We ran r²SCAN+rVV10 on charge-compensated Ba-doped tetragonal Hf₀.₅Zr₀.₅O₂ (P42/nmc) with Ba on 3.12% of cation sites and vacancies on 1.56% of O sites (epitaxial constraint: polar phase (001), biaxial strain -1%, orientation of lowest energy for this phase, 1 SQS, Zr₁₆Hf₁₅BaO₆₃) (remark: this method missed its lab check; the tetragonal cell is distorted, and is tetragonal only on average) and found that its energy relative to the polar Pca21 film is 53.6 meV per formula unit.

We ran r²SCAN on Ti-doped m-HfO₂ (P21/c), 6.25 cat% Ti (epitaxial constraint: polar phase (111), biaxial strain -2%, orientation of lowest energy for this phase, 1 SQS, Hf₃₀Ti₂O₆₄) (remark: not checked against measurements; the monoclinic phase is strongly distorted) and found that its energy relative to the polar Pca21 film is -22.1 meV per formula unit.

We ran HSE06 on r²SCAN+rVV10 geometries on the antipolar Pbca phase of HfO₂ with Y and Nb substituted on 6.25% and 6.25% of the cation sites, respectively (epitaxial constraint: polar phase (001), biaxial strain +2%, orientation of lowest energy for this phase, 1 SQS, Hf₂₈Y₂Nb₂O₆₄) (remark: not checked against measurements) and found that its energy relative to the polar Pca21 film is -9.7 meV per formula unit.

When charge-compensated Y-doped tetragonal HfO₂ (P42/nmc) with Y on 6.25% of cation sites and vacancies on 1.56% of O sites (epitaxial constraint: polar phase (001), biaxial strain +1%, orientation of lowest energy for this phase, 1 SQS, Hf₃₀Y₂O₆₃) is calculated with r²SCAN (remark: the same calculation in r2SCAN+rVV10 missed its lab check; the tetragonal cell is distorted, and is tetragonal only on average), the energy relative to the polar Pca21 film is 29.2 meV per formula unit.